Calculated properties

A C atom (in C7H13N2Zr; bonded to H, 2 C and Zr; one of 5 alike) of the adsorbed product of the step N-Zr(C5H5)(NMe2)2* + NH3 → N-Zr(C5H5)(NH2)(NMe2)* + HNMe2 (earlier: ZrCp(NMe2)3 binds at N-H and loses NMe2 as HNMe2) on β-Si₃N₄ (0001) with surface densities of 6.0 nm⁻² for NH₂ and 6.0 nm⁻² for NH (at a coverage of 0.67/nm²) was studied in r2SCAN ΔSCF on r2SCAN+rVV10 geometries (remark: not checked against measurements; the product may have lower forms), where its core-level C 1s binding-energy shift (relative to C bonded to H, 2 C and Zr in gaseous ZrCp(NMe2)3) equals -0.94 eV, its initial-state part of the C 1s shift (relative to C bonded to H, 2 C and Zr in gaseous ZrCp(NMe2)3) equals -0.23 eV and its final-state (screening) part of the C 1s shift (relative to C bonded to H, 2 C and Zr in gaseous ZrCp(NMe2)3) equals -0.71 eV.

the gas-phase dissociative ionization e⁻ + LaMeCl2 → LaMeCl⁺ + Cl + 2 e⁻ was studied in CCSD(T)//ωB97X-D3(BJ) (remark: not checked against measurements), where its thermodynamic threshold (T = 0 K) equals 10.86 eV.

an isolated K⁰–Au⁰ atom pair (lowest-lying state found, central collision (b = 0), energy in the centre-of-mass frame) was studied in scalar-relativistic ωB97M-V (remark: not checked against measurements), where its r_min(E = 1 eV) equals 2.001 Å, its r_min(E = 3 eV) equals 1.871 Å, its r_min(E = 10 eV) equals 1.639 Å, its r_min(E = 30 eV) equals 1.385 Å, its r_min(E = 100 eV) equals 1.101 Å and its r_min(E = 300 eV) equals 0.859 Å.

An ordered monolayer of the thiol C6H6S (R-SH → RS* + ½ H2, R = phenyl) on pristine (100) facet of Cu (5.26 molecules/nm², 2 per cell) was studied in BEEF-vdW on rev-vdW-DF2 geometries (remark: not checked against measurements; without the metal adatoms that real thiolates bind), where its average reaction energy per adsorbate (uncoated surface and gas as reference, negative = favourable) equals -1.09 eV.